Q: What does GGA-PBEsol give for NbV2P [Cmcm]?
A: The enthalpy of formation is -0.77 eV per atom.

Q: What does HSE give for Pb2Si2CGe3 [Cmm2] (remark: doubtful: it includes the strain energy of another functional's geometry)?
A: The enthalpy of formation is 0.51 eV per atom.

Task: estimate the GGA-PBEsol result for Ba7Sc3N2 [I4/mmm].
Answer: enthalpy of formation 0.16 eV per atom

Task: estimate the rSCAN result for Ba2BiSb3O8 [Cm] (remark: doubtful: it includes the strain energy of another functional's geometry).
Answer: enthalpy of formation -2.01 eV per atom

Task: estimate the GGA-PBEsol result for Ba3Pd2Cd2 [Immm].
Answer: enthalpy of formation -0.40 eV per atom

Task: estimate the BEEF-vdW result for Mg2In2Se3Te2 [P-3m1].
Answer: enthalpy of formation -0.75 eV per atom

Q: What does SOGGA give for AgAlS2 [Amm2] (remark: doubtful: it includes the strain energy of another functional's geometry)?
A: The enthalpy of formation is -0.54 eV per atom.

Q: What does MS2 give for Y2ZnIn [Amm2] (remark: doubtful: it includes the strain energy of another functional's geometry)?
A: The enthalpy of formation is -0.45 eV per atom.

Q: What does r²SCAN give for PbMg5Se6 [C2/m]?
A: The enthalpy of formation is -1.29 eV per atom.

Task: estimate the TPSS result for TiTaO4 [I-4m2] (remark: doubtful: it includes the strain energy of another functional's geometry).
Answer: enthalpy of formation -2.85 eV per atom

Q: What does r²SCAN give for Ti3TaCo4Ga4 [Pmm2] (remark: doubtful: it includes the strain energy of another functional's geometry)?
A: The enthalpy of formation is -0.25 eV per atom.

Q: What does LDA give for PdNi2Al [P4/mmm] (remark: doubtful: it includes the strain energy of another functional's geometry)?
A: The enthalpy of formation is -0.48 eV per atom.

Q: What does GGA-PBEsol give for RhCu3Ag2 [Amm2]?
A: The enthalpy of formation is 0.14 eV per atom.

Q: What does r²SCAN give for Hf4GaC3 [P63/mmc]?
A: The enthalpy of formation is -1.06 eV per atom.

Q: What does LDA give for TaVSSe3 [P3m1] (remark: doubtful: it includes the strain energy of another functional's geometry)?
A: The enthalpy of formation is -0.85 eV per atom.

Q: What does LDA give for Hf3S3Se2Te [P3m1] (remark: doubtful: it includes the strain energy of another functional's geometry)?
A: The enthalpy of formation is -1.41 eV per atom.